Simulation summary

p(2×2) asymmetric-dimer model of clean Si(100), recoil ejection of Si from the surface, kick 25° from the outward normal at a random open azimuth to the Si atom, which has 3 Si-Si bonds to the surface and is outermost, 1.18 nm² cell at 0 K, one trajectory after a recoil of 9.555 eV by r2SCAN molecular dynamics -> m(Si) within the atomic spheres at t = 7.89 fs 0.00 Bohr magnetons, m(Si) within the atomic spheres at t = 15.16 fs 0.00 Bohr magnetons, m(Si) within the atomic spheres at t = 23.26 fs 0.14 Bohr magnetons, m(Si) within the atomic spheres at t = 34 fs 0.31 Bohr magnetons, m(Si) within the atomic spheres at t = 46.1 fs 0.37 Bohr magnetons, m(Si) within the atomic spheres at t = 61.23 fs 0.43 Bohr magnetons